When TlLuF6 [R-3] is calculated with DFT-r2SCAN, the magnetic moment is 0.0 μB/atom.